Simulation summary

ScPt2Si (Cmcm)
functional: DFT (r2SCAN)
net magnetic moment: 0.00 μB/atom